Simulation summary

formula; symmetry; system; method; remark; substitutional energy [eV]
CsCl-type IrAl; -; substitutional arsenic impurity at the iridium site (As_Ir), site fraction 1/16; AM05; doubtful: it includes the strain energy of another functional's geometry; 3.3
Hf2Ge; I4/mcm, #140; substitutional titanium impurity at the hafnium site (Ti_Hf), site fraction 1/16; SevenNet-0 (machine-learned potential); -; 0.2
MgCu2SiS4; Pmn21; Ag substituting for Cu, 1 in 8; PET-OMAD-S (machine-learned potential); -; 0.4
NaH4O2I; P-1, #2; substitutional chlorine impurity at the iodine site (Cl_I), site fraction 1/6; DFT (r2SCAN); -; -0.7
V3B2; P4/mbm, #127; substitutional lithium impurity at the vanadium site (Li_V) (12-fold site), site fraction 1/18; DFT (LDA); doubtful: it includes the strain energy of another functional's geometry; 2.1
B2 PdAl; -; substitutional gallium impurity at the aluminum site (Ga_Al), site fraction 1/16; DFT (r2SCAN); -; 0.7
MoAl4; P1, #1; substitutional cadmium impurity at the aluminum site (Cd_Al) (site 2 of 7), site fraction 1/24; hybrid DFT (HSE06); -; 1.7
Mg2Ti4CN; P-3m1, #164; substitutional boron impurity at the carbon site (B_C), site fraction 1/4; DFT (r2SCAN); -; 1.5
chalcopyrite CdGeP2; -; substitutional tin impurity at the germanium site (Sn_Ge), site fraction 1/8; DFT (PBEsol); -; 0.1
TiS3; P21/m; Rh substituting for S (site 2 of 3), 1 in 24; r2SCAN+D3(BJ)-ATM; -; 1.7
δ′-NbN; P63/mmc, #194; substitutional hafnium impurity at the niobium site (Hf_Nb), site fraction 1/18; r2SCAN+rVV10; -; -1.0
Ti8Al; I4/mmm, #139; substitutional hafnium impurity at the titanium site (Hf_Ti) (next to 2 Al and 10 Ti), site fraction 1/24; PET-OMat-S (machine-learned potential); -; 0.2
La2ZnTiO6; P21/c; Se substituting for O (site 3 of 3), 1 in 24; MS0; doubtful: it includes the strain energy of another functional's geometry; 5.2
orthorhombic Pt3Si; -; substitutional gallium impurity at the silicon site (Ga_Si), site fraction 1/8; r2SCAN+rVV10+SOC; doubtful: it includes the strain energy of another functional's geometry; 0.3
Cr5Ge3C; P63/mcm, #193; substitutional cobalt impurity at the chromium site (Co_Cr) (8-fold site), site fraction 1/20; SevenNet-l3i5 (machine-learned potential); -; -0.5
PdNi4In; F-43m, #216; substitutional gallium impurity at the indium site (Ga_In), site fraction 1/4; PET-MAD-S 1.6 (machine-learned potential); -; 0.4